First-principles data

PBEsol predicts that lead zirconate (No. 11) (under 4 GPa pressure) has a static permittivity of 28. When PbZrO3 (orthorhombic) at ambient pressure is measured, the static permittivity is 80 (ceramic, 298 K, approximate value). rVV10 gives Si3O4 (P21/c) (remark: without LO-TO splitting) a top optical phonon of 852 cm-1. SevenNet-l3i5 (machine-learned potential) predicts that TiPtCu2 (P4/mmm) has a shear modulus (Hill average) of 41.87 GPa, a Young's modulus (Hill average) of 114.5 GPa, an elastic constant C11 of 194.8 GPa, an elastic constant C12 of 143.8 GPa, an elastic constant C13 of 116.1 GPa and an elastic constant C33 of 169.4 GPa. optB88-vdW gives SnPb3F4Br4 (No. 8) (under uniaxial strain of -1.6% in the [010] direction) (remark: doubtful: the cells may differ in a second way, such as a distortion that only some of them made, so their differences needn't come from the stated change) a volume of 28 Å³/atom. PBEsol gives RbNbF3 (No. 221) (using the RbVF3 cell parameters) (remark: doubtful: a missing or small moment may come from starting with too little spin, or none) a density of states within about 0.4 eV of the Fermi level of 0.801 states/eV per atom. PBEsol gives Ba2CdTe2F2 (No. 115) a volume of 27 Å³/atom. PBEsol predicts that Ti3NbZn2 (No. 123) has a volume of 16 Å³/atom. MS2 gives Mg4TaNbN6 (Cm) (+0.8% biaxial strain in the (100) plane) a calculated band gap of 3.1 eV.